DFT results

O-deficient t-Hf0.25Zr0.75O2 (P42/nmc) with 3.12% of O sites vacant and uncompensated, stress-free, one quasi-random Zr24Hf8O62 cell
functional: HSE06 on r2SCAN+rVV10 geometries
remark: the same calculation in r2SCAN+rVV10 missed its lab check
relative energy (polar Pca2_1 phase = 0): 33.8 meV per formula unit

the reaction MoO2(C2H5)I* → MoO2(C2H4)I* + H* on Mo(110)
functional: rev-vdW-DF2
remark: this method puts whole depositions too far uphill
reaction energy with each species adsorbed separately: -0.65 eV

polar-oriented GaN with SiO2 overlayers, Ga atom (bonded to 4 N at 1.90 to 1.93 Å; 1.9 Å from the defect's centre; 1.5 Å into the GaN from the interface at the N face (000-1) of GaN) at an N dangling bond (backed by three Ga) (charge 0; spin moment 1 μB; 1.0 Å into the GaN from the interface at the N face (000-1) of GaN) in a stack
functional: HSE06 ΔSCF
remark: atoms' shifts narrowly missed their lab check; one small model of the interface; the mean of any spin-split line
Ga 2p binding energy shift referenced to the average in the interior of defect-free GaN: -0.04 eV

gas-phase reaction P(vinyl)3 → P(vinyl)2 + vinyl
functional: PBE0-D3(BJ)
P-C bond distance to the departing ligand in the reactant complex: 1.812 Å
total Wiberg-Mayer bond order to the leaving ligand: 0.98
relaxed force constant of the dissociating bond: 297 N/m
atoms-in-molecules (AIM) charge on the leaving ligand in the reactant: -0.58 e
electronic bond dissociation energy without fragment relaxation: 353 kJ/mol

reaction HCOOH* → HCO* + OH* on Ru(10-15) precovered with 0.6 cymene per nm², 1.69 nm² cell, cymene: p-cymene
functional: r2SCAN+rVV10//rev-vdW-DF2
remark: the same calculation in rev-vdW-DF2 missed its lab check on clean surfaces' barriers; an adsorbed state may be short-lived; the search may have missed a lower arrangement of the layer
activation energy from the adsorbed reactant: 0.59 eV

InGaZnO4 (amorphous, low density, 5.24 g/cm³), O atom (bonded to 1 In and 2 Ga; 3.25 Å from the defect) at an O vacancy holding one H (charge -1; as H on metal; the missing O was bonded to 2 In and 1 Ga; nearest metals In at 1.6 Å, In at 2.0 Å, In at 2.9 Å, In at 3.5 Å and Ga at 3.5 Å)
functional: r2SCAN meta-GGA
remark: not checked against measurements; a learned potential made the glass; metals trap two of the electrons, and in HSE06 such forms are almost never as stable as charge +1; without the cell's charged background, about 0.2 eV higher per unit of positive charge; with the core hole its sign may differ
initial-state ΔBE(O 1s) vs. the O mean in the defect-free film: 0.26 eV
initial-state contribution to the O 1s binding energy shift, referenced to the same atom with no defect present: -0.06 eV

zincblende GaSb (F-43m, no. 216), P at the Sb position (P_Sb), neutral, 1e20 defects/cm³
functional: r2SCAN + T-matrix and Boltzmann transport
remark: this method missed its lab check
⟨τ_ph-def⁻¹⟩ at 0.5 THz (mass difference only): 0.030 ns⁻¹
⟨τ_ph-def⁻¹⟩ at 1 THz (mass difference only): 0.53 ns⁻¹
⟨τ_ph-def⁻¹⟩ at 1.5 THz (mass difference only): 5.1 ns⁻¹
⟨τ_ph-def⁻¹⟩ at 2 THz (mass difference only): 24 ns⁻¹
⟨τ_ph-def⁻¹⟩ at 3 THz (mass difference only): 13 ns⁻¹

Br in place of one Si atom 4.5 Å below the Si-terminated IrSi(011) surface, axes b < a < c
functional: rev-vdW-DF2
remark: this method missed its lab check on pure metals; a whole plane shifted sideways, so it may depend on the slab's size
substitution energy of Br for Si (Br referenced to gas-phase HBr minus ½ H2, Si to solid Si): 3.76 eV

second transition state in the aqueous cleavage of the Si-C bond of Si(OH)3-CH3 (a cluster model of a low-k organosilicate) by HF with H3O⁺, 3 further explicit waters, etchant at 1 mol/L, its parts already together, associative path; at this point: Si-C breaks and 2 H transfers
functional: ωB97M-V/SMD//B3LYP-D4
Wiberg bond order between the central Si and the leaving C: 0.45
partial charge on the central Si from IAO population analysis: 1.89 e
intrinsic atomic orbital (IAO) charge of the departing carbon: -0.90 e

Zr_Cu defect 1.0 Å beneath the Al-terminated (001) surface of θ-CuAl2, Zr relaxes off the site
functional: rev-vdW-DF2
remark: this method missed its lab check on pure metals; a whole plane shifted sideways, so it may depend on the slab's size
substitution energy of Zr for Cu relative to bulk Zr and bulk Cu: 0.45 eV

RuSi with an amorphous structure, melt-quenched
functional: r2SCAN on PBEsol geometries
remark: a learned potential made the glass
rough relative contribution of ruthenium to the PDOS at the Fermi level: 94 %
rough relative contribution of silicon to the PDOS at the Fermi level: 6 %

ionizing collision of an electron with a free GaCl2(OH) molecule producing GaCl(OH) + Cl⁺ + 2e
functional: CCSD(T)//ωB97X-D3(BJ)
remark: not checked against measurements
thermochemical threshold E_th(0 K): 17.14 eV

gaseous Ti(SH)2⁻, doublet, anion of: bis(sulfanyl)titanium
functional: r2SCAN-D4//ωB97X-D3(BJ)
remark: a ground state's spin is unsure
electronic energy of the quartet relative to the doublet: -0.05 eV

SiCl2N(C(CH3)(NCH(CH3)2))(CH(CH3)2)* → SiClN(C(CH3)(NCH(CH3)2))(CH(CH3)2)* + Cl* on the Co/Si-terminated CoSi(100) surface
functional: r2SCAN+rVV10//rev-vdW-DF2
remark: the same calculation in rev-vdW-DF2 missed its lab check; the slab's lower magnetic state isn't used
activation energy from the adsorbed reactant: 0.51 eV

gas-phase ion-pair formation e⁻ + CuCp(OH) → CuCp⁺ + OH⁻ + e⁻
functional: B2GP-PLYP-D3(BJ)//ωB97X-D3(BJ)
remark: not checked against measurements; the double hybrid and the other functionals disagree
thermochemical threshold E_th(0 K): 8.02 eV

crystalline InAs (F-43m) containing 6.25 Si_As impurities per hundred As sites (1.1×10²¹ cm⁻³), periodic array of neutral dopants, at the undoped r2SCAN+rVV10 lattice, no spin-orbit coupling
functional: LAK on r2SCAN geometries
remark: not checked against measurements
height of the valence-band maximum (VBM) above the Fermi energy: 0.246 eV
depth of the Fermi level below the CBM: 0.855 eV

HfCp2Me2 adsorbed on β-Si3N4(0001) with 6.0 NH2 and 6.0 NH per nm², coverage 0.67 per nm², intact
functional: r2SCAN+rVV10
nearest nonbonded approach of adsorbate Hf to surface H: 3.23 Å
maximum adsorption-induced Hf–C bond length change: 0.018 Å

the gas-phase dissociative ionization e⁻ + Zn(Me-amd) → Zn + Me-amd⁺ (rearranged) + 2 e⁻, Me-amd: N,N'-dimethylacetamidinato
functional: r2SCAN-D4//ωB97X-D3(BJ)
remark: not checked against measurements
thermochemical threshold E_th(0 K): 9.50 eV

wurtzite Al0.75Sc0.25N doped with 8.33% Y on the cation sites, stress-free, one quasi-random Al32Sc12Y4N48 cell, single domain
functional: DFT (PBEsol)
remark: not checked against measurements
elastic constant C11: 278 GPa
elastic constant C12: 146 GPa
elastic constant C13: 127 GPa
elastic constant C33: 201 GPa
elastic constant C44: 90 GPa

Si0.5Ge0.5(100)-(2×1), with one H on each dimer atom, etch step F2(g) → F (on a further Si) + F (on its neighbour Si), with the surface's Si-Si and Ge-Si parted (the first reaction of F2 near the Ge-Si back bond of (*Si)2(*SiH)GeH), at a site where one Si atom starts bonded to Si at 2.36, Si at 2.36, Si at 2.39, Ge at 2.41 Å, 1.22 nm² cell
functional: HSE06-D3(BJ)//r2SCAN+rVV10
remark: not checked against measurements; one random arrangement of the alloy
reaction energy from the separated reactants to the product: -5.10 eV

C2H5 adsorbed on Mo/Si-terminated tetragonal MoSi2(110)
functional: RPBE//rev-vdW-DF2
remark: the same calculation in rev-vdW-DF2 missed its lab check
E_f (vs. CH4(g), H2(g)): 1.75 eV

amorphous 4:2:3 indium-gallium-zinc oxide, O atom (neighbours Ga at 1.80 Å (which has 4 O), In at 2.04 Å (5 O), In at 2.29 Å (6 O); 2.56 Å from the defect) at an O vacancy holding one H (charge -1; as H on metal; the missing O was bonded to 3 In; nearest metals In at 1.7 Å, In at 2.1 Å, In at 2.3 Å, Ga at 3.0 Å and Zn at 3.1 Å)
functional: r2SCAN meta-GGA
remark: such values missed their lab check; a learned potential made the glass; it may ionize in a larger cell; metals trap two of the electrons, and in HSE06 such forms are almost never as stable as charge +1
nuclear quadrupole coupling constant C_Q of ¹⁷O: 5.60 MHz
quadrupolar asymmetry: 0.33

CH3CH2CH2C adsorbed on Al/Rh-terminated RhAl(110)
functional: rev-vdW-DF2
Bader charge on the adsorbate (net): -0.37 e
ΔΦ upon adsorption (1 adsorbate per 1.01 nm²): -0.55 eV
highest harmonic wavenumber of the adsorbate: 3014 cm-1

EtOH adsorbed on amorphous SiO2 with 4.1 OH per nm², coverage 0.69 per nm², intact
functional: r2SCAN+rVV10
remark: this method missed its lab check; one small patch, and a learned potential made the glass; the surface is metastable, as it has a lower form
E_slab+ads − E_slab − E_ads,free: -1.00 eV

gas-phase oxidative addition IrCp + SiH2Cl2 → Ir(SiH2Cl)CpCl
functional: r2SCAN-D4//ωB97X-D3(BJ)
remark: the same calculation in ωB97M-V missed its lab check on transition metals' reaction enthalpies; strong spin-orbit coupling is left out
H(products) − H(reactants) at 298 K: -321.6 kJ/mol

dissociation of SiH3OC(CH3)(CHC(CH3)(O))* into acac* and SiH3* on Si-terminated CoSi2(111), acac: acetylacetonate
functional: r2SCAN+rVV10//rev-vdW-DF2
remark: the same calculation in rev-vdW-DF2 missed its lab check; a lower, chelated state may have been missed
activation energy from the adsorbed reactant: 0.86 eV

elementary step TiI2* → TiI* + I* over the silicon-terminated (021) facet of C49-phase TiSi2 (axis convention a < c < b)
functional: optB88-vdW//rev-vdW-DF2
remark: the same calculation in rev-vdW-DF2 missed its lab check
activation energy from the adsorbed reactant: 0.41 eV

gas-phase dissociation W(C2Me2)(CO)4⁻ → W(CO)4⁻ + MeC≡CMe, C2Me2: 2-butyne
functional: ωB97M-V//ωB97X-D3(BJ)
remark: not checked against measurements
dissociation energy (T = 0 K): 1.54 eV

TiO2 (α-PbO2 prototype, 16 f.u.) with 1 Al-for-Ti and 1 Ta-for-Ti substitutions, lowest arrangement found, stress-free
functional: DFT (PBEsol)
remark: the same calculation in r2SCAN+rVV10 missed its lab check; these methods wrongly put other TiO2 phases below rutile; the α-PbO2-type cell's phonons weren't tested
total energy with respect to the rutile phase: -15.5 meV per formula unit

yttrium boride (YB12) (Fm-3m, no. 225), r2SCAN structure
functional: r2SCAN + SOC + Boltzmann transport with a constant relaxation time
remark: the same calculation in r2SCAN missed its lab check on Hall coefficients for a constant mean free path
low-field ordinary Hall constant at 295 K (positive if hole-like): -4.53 ×10⁻¹⁰ m³/C

COOH dissociation into CO and OH on the Si-terminated (011) surface of MnP-type RhSi (lattice axes b < a < c)
functional: rev-vdW-DF2
remark: not checked against measurements
reaction energy with each species adsorbed separately: -0.87 eV

amorphous 2:1:2 indium-gallium-zinc oxide, O atom (bonded to 2 In and 1 Zn at 2.06 to 2.12 Å), defect-free, quenched sample 1
functional: r2SCAN with semicore states
remark: such values missed their lab check; a learned potential made the glass
nuclear quadrupole coupling constant C_Q of ¹⁷O: -2.99 MHz